## Al1 Na1 P2 Se6 [C2], atomically thin sheet, layer count 1
HSE06+D3 results
mean distance to the nearest neighbour: 2.313 Å
height between the outermost atoms: 3.429 Å
lattice constant a: 6.417 Å